Simulation summary

With PBEsol on HSE06 geometries, we obtain for a defect pair of a H interstitial defect and Sr replacing Hf (H_i–Sr_Hf) in o-HfO2 (space group Pca2_1) (charge 0, spin 1/2, about C1 symmetry, nucleus: H with 1 O at 0.97 Å, 1 Sr at 2.41 Å and 1 Hf at 2.48 Å, part of the defect, 3.54 Å from the atom with the most spin) (remark: this charge is never the stable one; the electron may be partly the host's own) a ¹H isotropic hyperfine coupling constant of -0.03 MHz, a ¹H dipolar hyperfine coupling T (A∥ = a_iso + 2T) of 1.08 MHz and a Voronoi spin population of the atom of 0.000 electrons.